First-principles data

r2SCAN meta-GGA gives magnesium orthosilicate [P-3m1, No. 164] (under biaxial strain of +1% in the (0001) plane) an energy relative to the unstrained cell of 1.554 meV/atom and a mean in-plane stress, positive in tension of 2.345 GPa.

SevenNet-l3i5 (machine-learned potential) gives calcium peroxide [Cmcm, No. 63] a volume of 14.5 Å³/atom.

optPBE-vdW gives FePt2Ni [Cmmm, No. 65] a theoretical band gap of 0.00 eV.

GGA-PBEsol gives Sr2MnSnO6 [I4/m] a net moment of 0.30 μB/atom.

r2SCAN meta-GGA predicts that BeMg3Te4 [Cm, No. 8] (remark: doubtful: two programs disagree under PBEsol) has a volume of 30.8 Å³/atom.

optB88-vdW predicts that NbRh [P4/mmm] (+3.6% shear strain between [100] and [001]) has a lowest optical phonon at the zone centre (negative if imaginary) of 141.1 cm⁻¹.

HSE03 predicts that tantalum monoboride [Cmcm, No. 63] (remark: without LO-TO splitting) has a top optical phonon of 605 cm-1.

DFT-LDA predicts that TiTaNbAl [F-43m, No. 216] has a volume of 16.3 Å³/atom.

SevenNet-0 (machine-learned potential) gives ZnCdH2O2F2 [Pm, No. 6] a bulk modulus of 80 GPa.

HSE06 hybrid DFT gives La2PtSe [R-3m, No. 166] a theoretical band gap of 0.00 eV.

GGA-PBEsol gives Sc3Ga2N5 [C2/m, No. 12] a mean distance from the Ga site to its 6 nearest neighbours of 2.167 Å.

GGA-PBEsol gives RuIn3 [P4_2/mnm, No. 136] (under biaxial strain of +1.2% in the (110) plane) a volume of 22.4 Å³/atom.

PBEsol+SOC gives Mn3Ge [I4/mmm, No. 139] (remark: not the ground state) a net moment of 1.17 μB/atom. As measured, it has a saturation moment per atom of 0.23 μB (D0_22, 298 K, composition Mn3.4Ge).

PET-OMat-S (machine-learned potential) gives Hf4GeSn3 [P-43m, No. 215] (using the Pb4GeSn3 cell parameters) (remark: without LO-TO splitting) a top optical phonon of 151 cm-1.

HISS predicts that Sc2IrNi3 [R-3m, No. 166] has a theoretical band gap of 0.00 eV.

DFT-LDA predicts that LiAgRuH6 [P-6m2, No. 187] (using the LiInRuH6 cell parameters) has a density of states within about 0.2 eV of the Fermi level of 0.311 states/eV per atom.

r²SCAN+rVV10 predicts that K2CaCdSb2 [P-4m2, No. 115] (remark: doubtful: it includes the strain energy of another functional's geometry) has an energy of formation of -0.78 eV/atom.

r²SCAN+D3(BJ) predicts that Ca3Sc2O6 [I4/mmm, No. 139] has an energy of formation of -3.41 eV/atom.

HSE06 hybrid DFT gives half-Heusler TaPtGa a theoretical smallest direct gap of 1.646 eV.

DD-r²SCANH gives TeAsBr [P3m1, No. 156] a theoretical band gap of 1.52 eV.

rVV10 gives Mo2SSeTe2 [R3m, No. 160] (under biaxial strain of -2.4% in the (0001) plane) (remark: without LO-TO splitting) a top optical phonon of 396 cm-1.

GGA-PBEsol predicts that Sr2YAlAg2Se6 [Cm, No. 8] has a density of 5.714 g/cm³, a mean distance to the nearest neighbour of 2.694 Å, a lattice constant a of 17.46 Å, a lattice constant b of 3.979 Å, a lattice constant c of 8.458 Å and a β of the conventional cell of 104.0 °.

PET-MAD-S 1.6 (machine-learned potential) gives PbHgTeSe [Cm, No. 8] a volume of 36.4 Å³/atom.

PET-OMat-S (machine-learned potential) gives CrSnO2 [P6_3/mmc, No. 194] an elastic constant C44 of 26.84 GPa, a Poisson's ratio (Hill average) of 0.315, a longitudinal speed of sound in a polycrystal of 5.816 km/s, a transverse speed of sound in a polycrystal of 3.021 km/s and an elastic Debye temperature of 418.2 K.